Computed values

According to DFT-r2SCAN, MgZrN2 (I41/amd) has an atomic volume of 11.4 Å³ per atom.